Computed values

- low-density non-crystalline InGaZnO$_4$ (mass density 4.75 g/cm³), Zn atom (bonded to 4 O; 2.81 Å from the defect) at an O vacancy holding two H (charge +2; as one H on metal and a hydroxyl; the missing O was bonded to 1 Ga and 2 Zn; nearest metals Ga at 1.8 Å, Zn at 2.5 Å, Zn at 2.8 Å, In at 3.1 Å and Ga at 3.7 Å): r2SCAN meta-GGA (remark: such values missed their lab check; a learned potential made the glass) quadrupole coupling C_Q of ⁶⁷Zn 25.4 MHz, field-gradient asymmetry η 0.59